Calculated properties

low-density amorphous InGaZnO$_4$ (5.53 g/cm³), O atom (bonded to 2 In and 1 Ga; 2.84 Å from the defect) at interstitial H (charge +1; as a hydroxyl; nearest metals Ga at 2.4 Å, Ga at 2.6 Å, Zn at 2.6 Å, Zn at 2.9 Å and Ga at 3.0 Å); LAK on r2SCAN geometries (remark: such values missed their lab check; a learned potential made the glass); ¹⁷O quadrupolar coupling constant C_Q 3.92 MHz